Computed values

Within HSE06, carbon substituting for oxygen together with added hydrogen near the amorphous SiO2/amorphous InGaZnO4 interface (1.2 Å into the a-SiO2 from interface 1) (remark: one site in one model; the passivant doesn't stay bonded at the defect; the defect moves or rebonds away from this site) is found to have a total spin magnetization in charge state +4 of 1 μB and a Hirshfeld spin population of the most spin-polarized atom, In, charge state +4 of 0.57 μB.
Within transition-state theory on r2SCAN+rVV10, a single Rh adatom at a densely packed step edge of Ag(100) (remark: this method missed its lab check on barriers; the adatom is metastable, as it's lower once it enters or rearranges the surface) is found to have a downhill hop rate across the step edge, per path, 25 °C of 2.2e-08 s⁻¹, a downhill hop rate across the step edge, per path, 100 °C of 0.00026 s⁻¹, a downhill hop rate across the step edge, per path, 250 °C of 11 s⁻¹ and a downhill hop rate across the step edge, per path, 400 °C of 4200 s⁻¹.
a bilayer of ZrSSe (S-Zr-Se from the bottom) on ZrS2 in AbC AbC stacking (sites lettered from the bottom, anions in capitals, strained to a common lattice) was studied in HSE06-D3(BJ) on r2SCAN+rVV10 geometries (remark: not checked against measurements), where its electrostatic potential difference (vacuum above minus vacuum below) equals -41.6 mV.
Within HSE06 on r2SCAN geometries, an O atom (bonded to 2 In and 1 Ga; 3.94 Å from the defect) at an O vacancy (charge 0; the missing O was bonded to 3 In; nearest metals In at 1.7 Å, In at 2.0 Å, In at 2.3 Å, Ga at 3.0 Å and Ga at 3.5 Å) in a-InGaZnO (In:Ga:Zn = 3:2:1) (remark: such values missed their lab check; a learned potential made the glass) is found to have a ¹⁷O NMR quadrupolar coupling parameter C_Q of 5.45 MHz.
Within HSE06, H_i near the o-HfO2(100)/a-SiO2 interface (6.4 Å deep in the amorphous SiO2 measured from interface #1, number of bonds: 1 to O for charge +1 e, 1 to Si for charge -1 e) (remark: one site in one model; the H stays a proton, with its electrons on the stack's own atoms; its depth differs with its charge; this method missed its lab check) is found to have an effective U for charge state 0 of -0.98 eV.
Within r2SCAN ΔSCF on r2SCAN+rVV10 geometries, a C atom (bonded to 3 H and Si; one of 3 alike) of intact adsorbed SiMe3Cl on pristine Ta(110) (at a coverage of 0.81/nm²) (remark: its lab check passed, but had no case like this; at best metastable, as a reacted form is lower; the hole is probably overscreened in this small cell; a charge-transfer final state, so the main line may lie higher) is found to have a C 1s binding energy (referenced to the Fermi level, calibrated to one measured line) of 285.09 eV.
Within HSE06 at r2SCAN's lattice, the Li_Ga-S_O complex in beta-gallium sesquioxide [C2/m] (charge +2, at a 6-fold site of Ga and a 4-fold site of O, C1 but nearly Cs symmetry, local vibrational mode: the highest of 2) (remark: its lab check passed, but had no case like this) is found to have a harmonic wavenumber ν̃ of 934 1/cm.
Within DD-RSH-CAM, interstitial Au in ceria (CeO2) [Fm-3m] (remark: a lower state may be missing; spin-orbit coupling matters here, and is left out; less sure for a partly filled d or f shell; r2SCAN misplaces the host's 4f levels; this method missed its lab check) is found to have a charge-state transition level (+3/+1) referenced to the VBM of 2.16 eV, a charge-state transition level (+3/+1) under the CBM of 2.97 eV, a charge-state transition level (+1/0) referenced to the VBM of 3.45 eV and a donor ionization energy (+1/0) of 1.69 eV.
An N atom (bonded to 2 H and C, and to Al of the surface) of intact adsorbed EtNH2 on amorphous Al2O3 with 7.2 OH groups/nm² (at a coverage of 0.90/nm²) was studied in r2SCAN ΔSCF on r2SCAN+rVV10 geometries (remark: not checked against measurements; one small patch, and a learned potential made the glass; the surface is metastable, as it has a lower form), where its core-level N 1s binding-energy shift (relative to N bonded to 2 H and C in gaseous EtNH2) equals 1.13 eV, its initial-state part of the N 1s shift (relative to N bonded to 2 H and C in gaseous EtNH2) equals 2.29 eV and its final-state (screening) part of the N 1s shift (relative to N bonded to 2 H and C in gaseous EtNH2) equals -1.16 eV.
Within r²SCAN, monoclinic zirconium(IV) oxide [P2_1/c] (baddeleyite cell with a < b < c and β = 99°, tensile strain along [100] under uniaxial-stress conditions) is found to have a volume strain εV in tension at ε = 11.2% of 5.1 %, a volume strain εV in tension at ε = 11.9% of 5.4 % and a volume strain εV in tension at ε = 12.2% of 5.7 %.
Within r2SCAN+rVV10, initially bare Si-Co-Si-trilayer-terminated CoSi2(111) after adsorption of 8.2 I per nm² (periodic surface cell, 1.10 nm² in area) is found to have an initial-state mean Bader charge of the surface cobalt atoms that go on to bond 1 added I of -1.02 e, a mean net atomic charge (Bader) after modification, surface Co with 1 added I neighbors of -1.03 e, a mean interatomic distance, prior to modification, along the Co–Si back bonds that stay intact, for surface Co binding 1 added I of 2.287 Å and an average backbond length to Si after the modification for surface Co bound to 1 of the added I (intact backbonds only) of 2.285 Å.
Within rev-vdW-DF2, adsorbed MoI4 on Mo(110) with preadsorbed C2H5 at 3.6 per nm² (slab area 1.12 × 10⁻¹⁴ cm² per cell) (remark: an adsorbed state may be short-lived; it may split as it lands) is found to have a shortest bond from adsorbate Mo to surface Mo of 2.56 Å, a minimum adsorbate–surface I–Mo distance of 2.83 Å and a max. Mo-I bond length (adsorbate) of 2.90 Å.